Calculations on a vacancy–silicon defect pair (VO–SiHf) in monoclinic hafnia (on O bonded to 3 Hf at 2.08 Å on average, magnetization 1 μB per cell at charge +1 and 0 μB per cell at charge 0, not the lowest-energy form at charge +1) with DD-r2SCAN (remark: one charge is never the lowest (negative U); such values missed their lab check) yield an emission bandwidth at 0 K for electron capture by a center of charge +1 of 0.55 eV.

Calculations on an O atom (bonded to 1 In, 1 Ga and 1 Zn; 2.89 Å from the defect) at an O vacancy with one H 2.2 Å away (charge -1; as H on metal; the missing O was bonded to 1 In, 1 Ga and 2 Zn; the metals nearest to the vacant site are Zn at 1.4 Å, Ga at 1.5 Å, Zn at 2.0 Å, In at 2.4 Å and Zn at 3.4 Å) in amorphous In-Ga-Zn oxide (In:Ga:Zn = 4:2:3) with r2SCAN meta-GGA (remark: not checked against measurements; a learned potential made the glass; it may ionize in a larger cell; metals trap two of the electrons, and in HSE06 such forms are almost never as stable as charge +1; without the cell's charged background, about 0.2 eV higher per unit of positive charge; with the core hole its sign may differ) yield an initial-state O 1s core-level binding energy shift relative to the O average in the defect-free film of 0.01 eV and a ΔEB(O 1s, initial state) with respect to the same site in the defect-free cell of -0.25 eV.

With r2SCAN meta-GGA, we obtain for an O atom (bonded to 2 Ga and 2 Zn at 1.91 to 2.10 Å) in amorphous indium gallium zinc oxide with an atomic ratio of In:Ga:Zn = 1:1:4 (undefected host, quenched structure no. 6) (remark: such values missed their lab check; a learned potential made the glass) a NQCC C_Q for ¹⁷O of 1.64 MHz and an electric field gradient asymmetry parameter of 0.38.

Calculations on a magnesium–carbon defect pair (MgAl–CO) in alpha-aluminum oxide (charge 0, spin 1/2, about C1 symmetry, nucleus: Al with 5 O at 1.79 to 2.06 Å and 1 C at 2.00 Å, 2.0 Å from the atom with the most spin) with r2SCAN on HSE06 geometries yield a Voronoi spin population of the atom of 0.024 electrons.

Calculations on adsorbed atomic O on the (111) surface of iridium (Fm-3m, no. 225) (O at the B step of unreconstructed (332) (terrace width 12.5 Å, close-packed step with triangular microfacet), hcp threefold hollow, one O every 8.1 Å along the step, bound to 2 terrace Ir and 1 upper-edge Ir) with DFT (PBEsol) (remark: not checked against measurements; on a coarse k-mesh; may be a saddle) yield a relative energy ΔE with respect to the preferred site at the step of 0.77 eV.

Calculations on an O atom (bonded to 4 In at 2.08 to 2.22 Å) in In-Zn-O in the amorphous phase (In:Zn at. ratio 2:1) (undefected host, quenched structure no. 6) with r2SCAN meta-GGA (remark: such values missed their lab check; a learned potential made the glass) yield a NQCC C_Q for ¹⁷O of 1.74 MHz and an electric field gradient asymmetry parameter of 0.58.

With harmonic transition-state theory on rev-vdW-DF2, we obtain for the dissociation of SiBr2* into SiBr* and Br* on the Si-terminated NbSi2(10-12) surface precovered with 15.6 Si atoms/nm² (simulation cell of 1.53 nm² in the surface plane) (remark: this method missed its lab check on clean surfaces' barriers; the surface itself rearranges; an adsorbed state may be short-lived; the layer has a lower arrangement that the search missed; the layer is metastable) a log10(k1/s⁻¹), forward step, T = 200 °C of 9.1, a log10(k1/s⁻¹), forward step, T = 300 °C of 9.7 and a log10(k1/s⁻¹), forward step, T = 400 °C of 10.2.

With HSE06 hybrid DFT, we obtain for silver on a lattice site (AgSi) in diamond cubic silicon (charge +1, spin 1, about Cs symmetry, nucleus: Ag with 4 Si at 2.47 to 2.54 Å, part of the defect, 2.49 Å from the atom with the most spin) (remark: the ground state is unsure) a Voronoi spin population of the atom of 0.305 electrons, a s-projected spin magnetization within the atom's PAW sphere of -0.003 electrons, a l = 1 component of the spin population in the atom's PAW sphere of 0.057 electrons and a Nd↑ − Nd↓ in the atom's PAW sphere of 0.038 electrons.

With RPBE//rev-vdW-DF2, we obtain for the splitting of surface-bound WOCl4 into adsorbed WOCl3 and one chlorine adatom on the silicon-terminated (112) face of tetragonal WSi2 precovered with 18.5 tungsten atoms per square nanometer (simulation cell of 1.24 nm² in the surface plane) (remark: the layer is metastable; the clean surface was searched harder than the layer; the clean surface's value is doubtful; further bonds break past the saddle; the top lies below the separated reactants or products) a change in transition-state energy from the clean surface, with both energies relative to the gas of -4.97 eV.

Calculations on the reaction Al(iPr-amd)(CH3)* → Al(iPr-amd)* + CH3* on Co(0001) (iPr-amd: N,N'-diisopropylacetamidinate) with RPBE//rev-vdW-DF2 yield an activation barrier relative to the adsorbed reactant of 1.97 eV.

Calculations on the surface reaction Ru(acac)3(ads) → Ru(acac)2(ads) + acac(ads) on Ru(10-15) at an initial O coverage of 5.9 nm⁻² (1.69 nm² cell, acac: acetylacetonate) with r2SCAN+rVV10//rev-vdW-DF2 (remark: the same calculation in rev-vdW-DF2 missed its lab check on clean surfaces' barriers; the layer rearranges into a higher form than its reference, and a lower one may exist; the search may have missed a lower arrangement of the layer; the clean surface was searched harder than the layer) yield a change in transition-state energy from the clean surface, with both energies relative to the gas of 2.57 eV.

Calculations on the overall reaction TiF4(g) + 8 SiH2I2(g) = TiSi2(s) + 4 SiI4(g) + 2 SiF2(g) + 8 H2(g) with optB88-vdW//rev-vdW-DF2 (remark: this method missed its lab check, putting depositions too far uphill) yield an electronic reaction energy ΔEr of 1.88 eV, a Gibbs reaction energy at 200 °C, all gases at 1 bar each of -0.51 eV, a Gibbs reaction energy at 300 °C, all gases at 1 bar each of -0.95 eV and a Gibbs reaction energy at 400 °C, all gases at 1 bar each of -1.39 eV.

Calculations on an O atom (neighbours Zn at 1.92 Å (which has 4 O), Zn at 1.95 Å (3 O), Zn at 2.04 Å (4 O), Zn at 2.08 Å (4 O); 3.32 Å from the defect) at an O vacancy (charge 0; the missing O was bonded to 1 In and 3 Zn; nearest metals Zn at 1.7 Å, In at 1.8 Å, Zn at 2.1 Å, Zn at 2.2 Å and Zn at 3.2 Å) in amorphous In-Zn oxide (In:Zn = 1:5) (1 eV broadening, energy scale calibrated to ZnO's measured peak) with r2SCAN with a full core hole (remark: not checked against measurements; a learned potential made the glass; includes a lasting rearrangement of the glass) yield a X-ray absorption cross-section σ at O K-edge peak 1 of 2 of 1.01 Mb and a cross section at the 2nd of 2 maxima in the O K-edge NEXAFS of 0.50 Mb.

Calculations on the Co-Ti pair (Co on Cu's site and Ti on Cu's site) in copper (Fm-3m, no. 225) (108-site supercell, pair separation 4.39 Å, lattice-site separation 4.37 Å, 2 common host neighbors) with RPBE on rescaled r2SCAN geometries (remark: the same calculation in r2SCAN missed its lab check on indium's pairs in Cu and Ag) yield a binding energy (positive for attraction) of 0.049 eV.

With PBEsol on r2SCAN+rVV10 geometries, we obtain for a short-circuited W(110)/wurtzite Al0.67Sc0.33N(0001)/W(110) capacitor (8 cation planes thick, ordered alloy with zigzag chains of the rarer cation, bcc W strained to fit the film, abrupt single-domain model, with 1 N added for each outermost cation at its top interface, polarized toward the top interface) (remark: the same calculation in HSE06 missed its lab check) an electron Schottky barrier height with polarization pointing away from the interface of 0.79 eV, an electron SBH at the interface on the head side of the polarization vector of 1.63 eV, a depth of the valence-band maximum below the electrode Fermi level (P away from the interface) of 2.11 eV and a Φp (P pointing toward the interface) of 1.27 eV.

With r2SCAN meta-GGA, we obtain for a carbon–beryllium defect pair (CN–BeB) in boron nitride (F-43m, no. 216) (charge -1, C3v symmetry, atom: the defect's Be, with 3 N and 1 C as neighbours) a largest principal self-force constant with all other atoms frozen of 23.7 eV/Å², an on-site force constant along the intermediate principal axis (all other atoms fixed) of 23.2 eV/Å² and a self-force constant along the softest principal axis with the rest of the lattice frozen of 16.1 eV/Å².

Calculations on a C atom (bonded to 3 H and N; C-N 1.48 Å; one of 4 alike) of intact adsorbed ZrCp(NMe2)3 on bare (0001)-oriented β-Si3N4 surface (at a coverage of 0.67/nm²) with r2SCAN+rVV10 (remark: the surface is metastable, as it has a lower form; partly dissociated, with a bond stretched by over 18%) yield a minimum C–H bond length of 1.08 Å, a distance from C to its farthest bonded H neighbor of 1.09 Å and a z − z(top heavy atom of the adsorbate-free surface) of 1.8 Å.

Calculations on carbon at the oxygen position (CO) in rutile stannic oxide (P4_2/mnm, no. 136) (charge -1, C2v symmetry, local vibrational mode: the only one, mainly a stretch of Sn-C) with RPBE at r2SCAN's lattice (remark: its lab check passed, but had no case like this) yield a harmonic vibrational wavenumber of 903 cm⁻¹.

Calculations on one Xe atom in GeS2 glass with transition-state theory on r2SCAN on r2SCAN+rVV10 geometries (remark: not checked against measurements; a learned potential made the glass; uncertain by an order of magnitude or more; a real film may be far more permeable; in some cells the barrier is only a lower bound for its path, or the top is approximate, as no saddle converged) yield a log₁₀[P/(mol m⁻¹ s⁻¹ Pa⁻¹)] for the dilute gas at 25 °C, 5-cell median of -36.1, a log₁₀[P/(mol m⁻¹ s⁻¹ Pa⁻¹)] for the dilute gas at 200 °C, 5-cell median of -28.0 and a log₁₀[P/(mol m⁻¹ s⁻¹ Pa⁻¹)] for the dilute gas at 400 °C, 5-cell median of -23.9.

Calculations on the reaction H(surface) + 1/2 I2(g) → I(surface) + 1/2 H2(g) on 4H-SiC(000-1):H (1 ML H on the top C layer) after substitution of 12.2 H nm⁻² by I (lateral cell area of 0.98 nm²) with RPBE//r2SCAN+rVV10 (remark: r2SCAN+rVV10 missed its lab check on metals; a rebuilt layer, which a real surface needn't reach; on the hexagonally stacked one of this polytype's two terraces) yield a ΔEr averaged over coverage from 0 to this value of 1.80 eV.

With optB88-vdW//rev-vdW-DF2, we obtain for MoCl5* ⟶ MoCl4* + Cl* on a 7.4 nm⁻² Cl-precovered, Si-terminated Mo3Si(110) surface (simulation cell of 1.35 nm² in the surface plane) (remark: the same calculation in rev-vdW-DF2 missed its lab check on clean surfaces' barriers; the layer rearranges into a higher form than its reference, and a lower one may exist; it binds differently on the clean surface) a change in transition-state energy from the clean surface, with both energies relative to the gas of 3.65 eV.

With r2SCAN on r2SCAN+rVV10 geometries, we obtain for a surface O atom (bonded to H and Mg, and to Si of the adsorbate; donating an H bond to O; 0.7 Å above the adsorbate-free surface's top heavy atom) beside intact adsorbed SiH2Cl2 on hydroxyl-covered MgO(111) bearing 13.1 bridge-bonded OH per nm² (at a coverage of 1.09/nm²) (remark: at best metastable, as a reacted form is lower; a bond of the surface opens) an O Bader charge (ground state) of -1.55 e and an atoms-in-molecules (AIM) charge on O with the core vacancy present and its charge counted of -0.94 e.

With rev-vdW-DF2//r2SCAN+rVV10, we obtain for the etch step (*Ge)3GeBr + H2O(g) → (*Ge)3Ge(OH) + HBr(g) (H2O replacing Br) on Ge(111), with one Br on each top Ge atom (1.25 nm² cell) (remark: not checked against measurements) an adsorption energy of the unreacted molecule (negative = exothermic) of -0.12 eV, an energy of reaction between the separated reactants and the separated products of 0.66 eV, a reaction energy to the adsorbed products, referenced to the separated reactants, excluding desorption of 0.37 eV and a desorption energy (E_des) of the gas-phase product of 0.29 eV.

With HSE06 hybrid DFT, we obtain for strontium at the gallium position (SrGa) in wurtzite gallium(III) nitride (charge 0, spin 1/2, about Cs symmetry, nucleus: N with 4 Ga at 1.92 to 1.96 Å, 2.82 Å from the atom with the most spin, mean of 2 alike) a l = 1 component of the spin population in the atom's PAW sphere of 0.038 electrons.

With DD-PBE0 on HSE06 geometries, we obtain for a lanthanum–gallium defect pair (LaZr–GaZr) in monoclinic zirconium dioxide (P2_1/c, no. 14) (charge -1, spin 1/2, about C1 symmetry, nucleus: O with 1 O at 2.12 Å and 3 Zr at 2.14 to 2.18 Å, with the most spin) (remark: this charge is never the stable one) a ¹⁷O isotropic hyperfine coupling constant of -68.0 MHz, a ¹⁷O anisotropic HFCC A_aniso (A∥ = A_iso + 2A_aniso) of -81.3 MHz, a ¹⁷O quadrupole coupling constant of -7.05 MHz and a Voronoi spin population of the atom of 0.497 electrons.

With harmonic transition-state theory on optB88-vdW//rev-vdW-DF2, we obtain for the reaction Sc(Me-amd)3* → Sc(CH3NC(CH3)NCH2)(Me-amd)2* + H* on Al/Sc-terminated Al3Sc(111) precovered with 6.9 H per nm² (2.03 nm² cell, Me-amd: N,N'-dimethylacetamidinate) (remark: the same calculation in rev-vdW-DF2 missed its lab check on clean surfaces' barriers; the layer rearranges into a higher form than its reference, and a lower one may exist; the search may have missed a lower arrangement of the layer; may be too fast, as any rise to the separated fragments isn't counted) a log10(k1/s⁻¹), forward step, T = 200 °C of 2.3, a log10(k1/s⁻¹), forward step, T = 300 °C of 4.2, a log10(k1/s⁻¹), forward step, T = 400 °C of 5.6 and a log10 of the reactive uptake coefficient at 300 °C, excluding site blocking by the layer of -0.5.

Calculations on Si–C bond cleavage by HF in the low-k organosilicate cluster model Si(OH)3-CH3 in aqueous solution (6 extra explicit H2O, [etchant] = 1 M, associative pathway) with LC-ωPBE-D3(BJ)/SMD//B3LYP-D4 (remark: this method missed its lab check; the change with temperature is unreliable) yield a log10 of the reaction rate per bond in 1/s from the Eyring equation at 80 °C with 1 M etchant of -14.5.

With DD-PBE0 on HSE06 geometries, we obtain for a vacancy–zinc defect pair (VO–ZnGa) in IGZO (P2/m, no. 10) (Ga and Zn ordered in rows, charge 0, spin 1/2, on the O site with 2 Ga and 2 Zn at a mean 1.99 Å, about Cs symmetry, nucleus: O with 1 Zn at 1.97 Å and 3 In at 2.17 to 2.18 Å, 1.97 Å from the atom with the most spin, mean of 2 alike) (remark: this charge is never the stable one) a ¹⁷O isotropic hyperfine coupling constant of -47.3 MHz, a ¹⁷O anisotropic HFCC A_aniso (A∥ = A_iso + 2A_aniso) of -4.92 MHz, a ¹⁷O quadrupole coupling constant of -1.03 MHz and a Voronoi spin population of the atom of 0.039 electrons.

With r2SCAN on r2SCAN+rVV10 geometries, we obtain for the reaction Sc-O + HF → Sc-F + H-O of one molecule with one Sc-O bond in Sc2O3 glass (3-bond average, typical sites) (remark: the same calculation in r2SCAN+rVV10 missed its lab check on reaction energies; a learned potential made the glass; the search is unsure in glasses with a metal; many such bonds gave no path; at some sites the attacked bond doesn't fully break; at some sites it includes a lasting rearrangement of the glass) an E(product) − E(empty glass) − E(free molecule) of -0.17 eV.

With HSE06 on r2SCAN geometries, we obtain for an O atom (bonded to 2 In and 1 Zn; 2.90 Å from the defect) at an O vacancy (charge 0; the missing O was bonded to 2 In and 2 Zn; nearest metals In at 1.6 Å, Zn at 1.9 Å, In at 2.2 Å, Zn at 2.7 Å and In at 3.8 Å) in In-Zn-O in the amorphous phase (In:Zn at. ratio 5:1) (remark: such values missed their lab check; a learned potential made the glass; it may ionize in a larger cell) a NQCC C_Q for ¹⁷O of 5.42 MHz.

Calculations on lithium and tantalum co-doped AlN, rocksalt phase, at 8.33% and 8.33% of the cation sites, respectively (zero stress, one Al40Li4Ta4N48 special quasirandom structure (SQS)) with r2SCAN+rVV10 yield an effective coordination number around Al of 5.8, a mean interatomic distance from Al to its bonded neighbors of 2.025 Å, an effective coordination number around Ta of 5.7, a mean interatomic distance from Ta to its bonded neighbors of 2.050 Å, an effective coordination number around Li of 5.8 and a mean interatomic distance from Li to its bonded neighbors of 2.127 Å.

With RPBE, we obtain for Mg diffusion along the coincidence interface of Cu(111) with C-terminated 3C-SiC(-1-1-1) (near-coincidence 13:9 cell, rotated through 13.9°, SiC layer under -1.4% and -1.4% in-plane strain) (remark: the same calculation in r2SCAN missed its lab check; an idealized interface) a ΔE_sub of Mg relative to the most stable Mg state there of 0.00 eV and a ΔE(Mg_Cu–V_Cu) vs. the lowest-energy Mg configuration there of 0.28 eV.